## BeKPO4 (space group No. 33), temperature: 300 K
DFT-r2SCAN results
b-direction phonon thermal conductivity kph: 1.8 W/m·K
lattice thermal conductivity along [001]: 2.4 W/m·K

## Sm2Co(SO4)2(TeO3)2 (space group P-1), at 300 K
r2SCAN+U results
phonon thermal conductivity along the a axis: 2.9 W/m·K
b-direction phonon thermal conductivity kph: 2.0 W/m·K
lattice thermal conductivity along [001]: 1.9 W/m·K

## NZP-type SrZr4P6O24, temperature: 300 K
DFT-r2SCAN results
phonon thermal conductivity along the a axis: 1.2 W/m·K
b-direction phonon thermal conductivity kph: 1.2 W/m·K
lattice thermal conductivity along [001]: 1.2 W/m·K

## lanthanum gallium oxide La3Ga5O12 (space group No. 230), temperature: 600 K
DFT-r2SCAN results
κph: 3.7 W/m·K
lattice thermal conductivity at a crystallite size of 100 nm: 2.4 W/m·K
thermal diffusivity due to phonons: 1.2 mm²/s
percent of heat-carrying phonon scattering due to four-phonon processes: 6
Wigner coherence term as a percentage of total κL: 24